* GePb(110) surface [F-43m], slab thickness = 9.1 Å: GGA-PBE nearest-neighbor distance averaged over all atoms 2.777 Å, slab thickness between the outermost nuclei 7.553 Å, minimum interatomic distance 2.753 Å
* Cu2FN [P-4m2]: r2SCAN+D3(BJ) DOS within ~0.4 eV of E_F 0.343 states/eV per atom
* Si3Ta2Ti3 [Ama2]: r2SCAN meta-GGA heat of formation -0.7 eV/atom
* O3-NaO2Rh(11-20) surface, slab thickness = 4.7 Å: GGA-PBEsol surface energy γ 1.8 J/m^2
* CGeSi2(100) surface [Pmn21], slab thickness = 6.8 Å: GGA-PBEsol ionization potential (IP) 4.9 eV
* AlO3Y [R-3c]: GGA-PBEsol total (electronic + ionic) dielectric constant 56; vs experimental value: AlO3Y (Pnma): static permittivity = 16 (300 K, at 10 GHz)
* Al9Ba5 [R-3m]: PBE+D3 (remark: doubtful: it includes the strain energy of another functional's geometry) heat of formation -0.3 eV/atom
* MoCrC2 [P-3m1]: GGA-PBEsol a-axis lattice constant 2.805 Å, c-axis length 5.430 Å
* MgZnO2 [R-3m]: GGA-PBE a-axis lattice constant 3.037 Å, c-axis length 29.73 Å
* Al2InGa3P6 [Cm]: GGA-PBE calculated energy band gap 1.6 eV
* Al2InGa3As6 [Cm]: GGA-PBEsol V/N 24 Å³ per atom
* PbCdSSe [R3m], (11-20) surface, 4.0 Å film: DFT-LDA (remark: doubtful: it includes the strain energy of another functional's geometry) surface energy γ 0.3 J/m^2